Calculated properties

MoCu₂Cl₆ (R-3), biaxial ε∥ = +1.5%, (0001) plane by TM -> average DOS within approximately ±0.2 eV of the Fermi level 0.502 states/eV per atom, spin polarization near EF 99.86 %, highest spin moment of any atom 1.901 μ_B
CoMoNb (P3m1) by PBEsol -> average DOS within approximately ±0.2 eV of the Fermi level 1.114 states/eV per atom, ⟨vF⟩ 3.573 10⁵ m/s, spin polarization near EF -9.59 %, highest spin moment of any atom 0.596 μ_B
Cu₂ThSb₂ (P-3m1) by r2SCAN -> average DOS within approximately ±0.2 eV of the Fermi level 0.095 states/eV per atom
V₅Ge (P-62m) by HISS -> average DOS within approximately ±0.2 eV of the Fermi level 0.833 states/eV per atom
SnY₄Mg₃ (R-3m), -2.4% [11-20] uniaxial strain, lateral dimensions fixed by PBEsol -> average DOS within approximately ±0.2 eV of the Fermi level 0.771 states/eV per atom, E_strained − E_unstrained 5.123 meV per atom, uniaxial tensile stress (negative in compression) -2.677 GPa
InNi₃Mg₄ (P4/mmm) by LDA (VWN) -> average DOS within approximately ±0.2 eV of the Fermi level 0.457 states/eV per atom
PtTe (P63/mmc) by SCAN -> average DOS within approximately ±0.2 eV of the Fermi level 0.528 states/eV per atom, ⟨vF⟩ 7.098 10⁵ m/s
Al₂NiRh₄Cr (P4/mmm) by LDA -> average DOS within approximately ±0.2 eV of the Fermi level 1.286 states/eV per atom, spin polarization near EF -2.87 %, highest spin moment of any atom 2.156 μ_B
Sn₂TiSc₃N₂ (P3m1), biaxial ε∥ = +0.8%, (0001) plane by mBEEF -> average DOS within approximately ±0.2 eV of the Fermi level 0.397 states/eV per atom
MnPtCoGe (F-43m) by r2SCAN-L -> average DOS within approximately ±0.2 eV of the Fermi level 0.319 states/eV per atom, ⟨vF⟩ 5.314 10⁵ m/s, spin polarization near EF 43.30 %, highest spin moment of any atom 3.810 μ_B
CuRhTi₆ (I4/mmm) by rVV10 -> average DOS within approximately ±0.2 eV of the Fermi level 0.982 states/eV per atom
Mo₅Nb₂ (C2/m) by PBEsol -> average DOS within approximately ±0.2 eV of the Fermi level 0.541 states/eV per atom, GH 108.3 GPa, Young's modulus (Voigt–Reuss–Hill average) 284.1 GPa, Hill-averaged Poisson ratio 0.312, vL (polycrystal) 6.315 km s⁻¹, isotropic aggregate VS 3.301 km s⁻¹
Ti₅Te₄ (I4/m) by r2SCAN-L -> average DOS within approximately ±0.2 eV of the Fermi level 0.793 states/eV per atom
Ni₅Ir (P-62m), at a pressure of 4 GPa by HSEsol -> average DOS within approximately ±0.2 eV of the Fermi level 0.359 states/eV per atom, spin polarization near EF -38.31 %, highest spin moment of any atom 0.908 μ_B
Al₂CuNi (P4/mmm) by PBEsol -> average DOS within approximately ±0.2 eV of the Fermi level 0.234 states/eV per atom, ⟨vF⟩ 8.991 10⁵ m/s
Cu₃Sr₂O₅ (Immm), biaxial ε∥ = -2.25%, (001) plane by r2SCAN-L -> average DOS within approximately ±0.2 eV of the Fermi level 0.399 states/eV per atom
Pd₃EuB (Pm-3m) by PBEsol+SOC -> average DOS within approximately ±0.2 eV of the Fermi level 1.875 states/eV per atom, highest spin moment of any atom 6.395 μ_B, max. abs. orbital moment on a single atom 0.620 μ_B
PtNi₃Co₄ (P2/m) by vdW-DF2 -> average DOS within approximately ±0.2 eV of the Fermi level 1.085 states/eV per atom, spin polarization near EF -69.66 %, highest spin moment of any atom 1.734 μ_B
VNbSe₄ (Pm), in the NbMoSe₄ lattice by vdW-DF -> average DOS within approximately ±0.2 eV of the Fermi level 0.281 states/eV per atom, spin polarization near EF -73.75 %, highest spin moment of any atom 1.584 μ_B
Sr2BiI (P4/mmm), on the lattice of Ca2BiI by TM -> average DOS within approximately ±0.2 eV of the Fermi level 0.159 states/eV per atom, ⟨vF⟩ 3.858 10⁵ m/s
MgLi₃O (Pm-3m) by r2SCAN+rVV10 -> average DOS within approximately ±0.2 eV of the Fermi level 0.439 states/eV per atom
ZrPt6Cu (P4/mmm) by optPBE-vdW -> average DOS within approximately ±0.2 eV of the Fermi level 0.877 states/eV per atom
Ca2IrRhZn4 (Amm2) by vdW-DF-cx -> average DOS within approximately ±0.2 eV of the Fermi level 0.400 states/eV per atom
platinum, -3.6% [001] uniaxial strain by LAK -> average DOS within approximately ±0.2 eV of the Fermi level 1.818 states/eV per atom, ⟨vF⟩ 4.065 10⁵ m/s, E_strained − E_unstrained 3.626 meV per atom, uniaxial tensile stress (negative in compression) -2.194 GPa